Simulation summary

Formula & System & Theory & Remark & Result \\
\hline
reaction intermediate of NiCl2 + Ga(CH3)3 → Ni(CH3)Cl + Ga(CH3)2Cl (ligand exchange, gas phase) & S = 1, with both the original and the newly formed bonds & ωB97X-D3(BJ) & - & entropy relative to the separated reactants at 298 K and 1 bar -149.0 J/(mol K); r_Ni–Ga (extra reactant–reactant bond) 2.61 Å; Mayer bond order of the additional Ni–Ga bond between the two reactants 0.15; Σq_Hirshfeld (atoms of reactant 1) -0.11 e; fragment spin population of reactant 1 1.87 \\
product complex of the gas-phase protolysis Rh(CH2CHCHCH2)Cp + CH3SH → Rh(CH2CHCHCH2)(CH3S) + CpH & 2S+1 = 1 & ωB97X-D3(BJ) & - & entropy relative to the separated reactants at 298 K and 1 bar -183.5 J/(mol K); Σq_Hirshfeld (atoms of reactant 1) 0.25 e \\
reactant-complex minimum on the gas-phase potential energy surface for the protolysis Ga(CH3)3 + CH3CH(CH3)OH → Ga(CH3CH(CH3)O)(CH3)2 + CH4 & 2S+1 = 1 & ωB97X-D3(BJ) & - & entropy relative to the separated reactants at 298 K and 1 bar -166.9 J/(mol K); Σq_Hirshfeld (atoms of reactant 1) -0.23 e \\
the reactant complex of the gas-phase ligand exchange IrH3F3 + AlH3 → IrH4F2 + AlH2F & quartet & ωB97X-D3(BJ) & a species has a lower, rearranged form; a species is a high-lying quartet, not what would really form & entropy relative to the separated reactants at 298 K and 1 bar -123.2 J/(mol K) \\
product complex of the gas-phase protolysis Ir(CH2CHCHCH2)Cp + N2H4 → Ir(CH2CHCHCH2)(NH2NH) + CpH & 2S+1 = 1 & ωB97X-D3(BJ) & - & entropy relative to the separated reactants at 298 K and 1 bar -182.5 J/(mol K); Σq_Hirshfeld (atoms of reactant 1) -0.06 e \\
exit-channel complex of the gas-phase NbCl5 + Ga(CH3)3 → Nb(CH3)Cl4 + Ga(CH3)2Cl ligand exchange & 2S+1 = 1 & ωB97X-D3(BJ) & - & entropy relative to the separated reactants at 298 K and 1 bar -167.8 J/(mol K); r_Cl–Ga (extra reactant–reactant bond) 2.39 Å; Mayer bond order of the additional Cl–Ga bond between the two reactants 0.45; Σq_Hirshfeld (atoms of reactant 1) -0.02 e \\
product complex of the gas-phase ligand exchange Rh(C2H4)2(acac) + Si2H6 → RhH(C2H4)2 + CH3C(O)CHC(CH3)OSiH2SiH3 & singlet; acac: acetylacetonate & ωB97X-D3(BJ) & - & entropy relative to the separated reactants at 298 K and 1 bar -175.0 J/(mol K); Rh–Si bond length for the shorter additional bond between the two reactants 2.19 Å; Rh-Si Mayer bond index for the shorter of the additional bonds between the reactant fragments 0.89; d(Rh–Si) of the longer extra bond linking the two reactants 2.41 Å; Mayer bond order of the longer additional Rh-Si bond between the two reactants 0.77; r_Rh–H (extra reactant–reactant bond) 1.64 Å \\
encounter complex in the gas-phase protolytic reaction of TiH2F2 with H2 yielding TiH3F and HF & 2S+1 = 1 & ωB97X-D3(BJ) & - & entropy relative to the separated reactants at 298 K and 1 bar -65.3 J/(mol K); Σq_Hirshfeld (atoms of reactant 1) -0.06 e \\
the product complex of the gas-phase ligand exchange Ni(acac)2 + Al(CH3)2Cl → Ni(acac)Cl + Al(acac)(CH3)2 & triplet; acac: acetylacetonate & ωB97X-D3(BJ) & a ground state's spin is unsure & entropy relative to the separated reactants at 298 K and 1 bar -209.6 J/(mol K) \\
gas-phase WHBr4···BH3 adduct formed prior to ligand exchange to WH2Br3 and BH2Br & 2S+1 = 2 & ωB97X-D3(BJ) (ωB97X-V for some structures) & - & entropy relative to the separated reactants at 298 K and 1 bar -149.1 J/(mol K) \\
intermediate on the gas-phase ligand-exchange pathway HfF4 + Al(N(CH3)2)3 -> Hf(N(CH3)2)F3 + Al(N(CH3)2)2F & 2S+1 = 1, both reactant-side and product-side bonds present & ωB97X-D3(BJ) & - & entropy relative to the separated reactants at 298 K and 1 bar -178.2 J/(mol K); r_Hf–N (extra reactant–reactant bond) 2.37 Å; Mayer bond order of the additional Hf–N bond between the two reactants 0.44; Σq_Hirshfeld (atoms of reactant 1) -0.25 e \\
an intermediate of the gas-phase ligand exchange Rh(hfac)(CO)2 + AlCl3 → RhCl(CO)2 + Al(hfac)Cl2 & singlet, with both the old and the new bonds; hfac: hexafluoroacetylacetonate & ωB97X-D3(BJ) & - & entropy relative to the separated reactants at 298 K and 1 bar -170.5 J/(mol K); Σq_Hirshfeld (atoms of reactant 1) 0.17 e \\